crystal; symmetry; case; lab value; functional; remark; result
Pt-Ni-Al compound PtNi3Al4; Cmmm, #65; -; -; PBEsol; -; bulk modulus K 180 GPa
KNa2AsO4; I-42m; (100) surface, 11.5 Å film; -; PBEsol; -; surface energy 0.49 J/m2
indium gallium oxide In3GaO6; R3, #146; neutral interstitial F, 40-atom cell; -; PBEsol; -; "total magnetic moment per cell 1 Bohr magnetons; highest spin magnetic moment among all atomic sites 0.133 Bohr magnetons"
Ge2SbGaTe4Se; P3m1, #156; substitutional Sn on the Sb site, 1 in 4; -; MACE-MPA-0 (machine-learned potential); doubtful: it includes the strain energy of another functional's geometry; energy of substitution -0.24 eV
B4P3N; Pm-3m, #221; -; -; GFN1-xTB (tight binding); doubtful: the cell and its end members may not have kept one structure; ΔE_mix vs. Fm-3m BP and Fm-3m BN 217.8 meV atom⁻¹
tetragonal ZrO2(100) surface; -; 9.0 Å film; -; LDA; -; ionization potential 5.47 eV
zinc aluminum sulfide ZnAl2S4; Fd-3m, #227; neutral Al-site vacancy, 28-atom cell, from the pure elements; -; PBEsol; -; E_f 6.35 eV
silver gallium telluride AgGaTe2; I-42d, #122; -; bulk modulus = 35.7 GPa (chalcopyrite); PBEsol; -; bulk modulus K 49 GPa
3R-MoS2; -; -; MoS2 (P63/mmc): electron mass = 0.85 m_e (approximate, electron-doped surface layer, density of order 1e13 cm-2, ARPES); PBE+D3(BJ); -; effective mass of electrons 0.62 m_e
GeSn3Si2N8; Pm; -; -; PBEsol; -; "crystal density 5.175 g/cm³; average nearest-neighbor distance 1.835 Å; length of lattice vector a 8.285 Å; b-axis lattice constant 3.176 Å; length of lattice vector c 8.370 Å; β angle of the conventional unit cell 119.6 deg"
GeS; -; sheet; -; PBEsol; -; ionization potential 5.05 eV
SnGe2S3; P3m1, #156; neutral Ge-site vacancy (site 2 of 2), 24-atom cell, from the pure elements; -; PBEsol; -; E_f 0.41 eV